First-principles data

[LDA on PBEsol geometries] aluminium (Fm-3m), I randomly substituted for Al, c = 2.9/100 per lattice site (remark: many defects may have changed form on relaxing; a cell changed shape, which a film might not allow): density of states at the Fermi level = 0.43 states/(eV atom)
[PBEsol + non-self-consistent spin-orbit coupling on rescaled r2SCAN geometries] ruthenium monosilicide (Pm-3m), substrate-free layer, 1.44 nm thick, parallel to the (110) plane, 7-atomic-layer-thick film: density of states at the Fermi level = 0.271 states/(eV atom)
[LDA on PBEsol geometries] W36Si24C40 (amorphous), rapidly cooled from the liquid state (remark: some light atoms bonded to each other; a learned potential made the glass): N(EF) = 0.35 states/(eV atom)
[PBEsol + non-self-consistent spin-orbit coupling on rescaled r2SCAN geometries] hafnium disilicide (Cmcm), substrate-free layer, 0.83 nm thick, parallel to the (110) plane, 14-atomic-layer slab with two Si-terminated surfaces, each cleaved 0.38 Å above the underlying Si layer: density of states at the Fermi level = 0.362 states/(eV atom)
[LDA on PBEsol geometries] nickel monoaluminide (Pm-3m), Ga randomly substituted for Al, Al-site fraction 12%, overall site fraction 6.1/100: density of states at the Fermi level = 0.39 states/(eV atom)
[r2SCAN on PBEsol geometries] Ni2Al3 (P-3m1), randomly placed interstitial O atoms, 6.0 per 100 lattice sites, begun near sites of Ni, with those atoms pushed between the sites instead (remark: not fully relaxed): density of states at the Fermi level = 0.29 states/(eV atom)
[PBEsol on rescaled r2SCAN geometries] Al3Pt2 (P-3m1), freestanding nanowire (growth direction [2-1-10], diameter 1.18 nm), Al17Pt12 per period, 29 atoms in total (remark: partly reconstructed from the ideal cut): density of states at the Fermi level = 0.383 states/(eV atom)
[PBEsol + non-self-consistent spin-orbit coupling on rescaled r2SCAN geometries] HfN (Fm-3m), free-standing 0.68 nm thick (100) film, 3 atomic layers: density of states at the Fermi level = 0.373 states/(eV atom)
[PBEsol + non-self-consistent spin-orbit coupling on rescaled r2SCAN geometries] iridium (Fm-3m), substrate-free layer, 5.12 nm thick, parallel to the (111) plane, 23-atomic-layer-thick film: density of states at the Fermi level = 0.958 states/(eV atom)
[RPBE on rescaled r2SCAN geometries] tungsten monocarbide (P-6m2), substrate-free layer, 1.28 nm thick, parallel to the (0001) plane, 9 atomic layers, W-terminated on both sides, ordered H adlayer of 6.8 atoms/nm² on the top surface: density of states at the Fermi energy per conductor atom = 0.286 states/(eV atom)
[r²SCAN] W2N (I41/amd), free-standing 0.57 nm diameter [100] nanowire, 9 atoms per repeat, as W6N3 (remark: partly reconstructed from the ideal cut; magnetic here, unlike the bulk, perhaps spuriously): broadened density of states at the Fermi level (EF in the band gap) = 0.0426 states/(eV atom)
[RPBE on rescaled r2SCAN geometries] titanium disilicide (Cmcm), substrate-free layer, 0.8 nm thick, parallel to the (110) plane, 14-atomic-layer slab with two Si-terminated surfaces, each cleaved 0.40 Å above the underlying Si layer: density of states at the Fermi level = 0.616 states/(eV atom)
[PBEsol + non-self-consistent spin-orbit coupling on rescaled r2SCAN geometries] tantalum disilicide (P6222), substrate-free layer, 1.75 nm thick, parallel to the (0001) plane, 8-atomic-layer-thick film: density of states at the Fermi level = 0.611 states/(eV atom)
[r²SCAN] Al3Ir (P63/mmc), free-standing 0.46 nm diameter [10-10] nanowire, 8 atoms per repeat, as Al6Ir2 (remark: partly reconstructed from the ideal cut; magnetic here, unlike the bulk, perhaps spuriously): density of states at the Fermi level = 0.216 states/(eV atom)
[r²SCAN] tantalum(IV) carbide (Fm-3m), substrate-free layer, 2.9 nm thick, parallel to the (100) plane, 13-atomic-layer-thick film: density of states at the Fermi level = 0.280 states/(eV atom)
[PBEsol] nickel disilicide (Fm-3m), Al randomly substituted for Si, Si-site fraction 18%, overall site fraction 12.1/100: density of states at the Fermi level = 0.19 states/(eV atom)